First-principles data

formula, system, method, remark, binding energy (positive if bound) relative to interstitial H 7.3 Å into the bixbyite In2O3 (Fermi level at the VBM of bixbyite In2O3) [eV], binding energy (positive if bound) relative to interstitial H 7.3 Å into the bixbyite In2O3 (Fermi level at mid-gap of bixbyite In2O3) [eV], binding energy (positive if bound) relative to interstitial H 7.3 Å into the bixbyite In2O3 (Fermi level at the CBM of bixbyite In2O3) [eV]
near-interface W_In after H addition in a stack of amorphous Al2O3 on (001)-oriented bixbyite In2O3, "in bixbyite In2O3, 3.7 Å from interface 1", DFT (r2SCAN), one site in one model; the passivant doesn't stay bonded at the defect; not checked against measurements, -0.79, -0.79, -0.61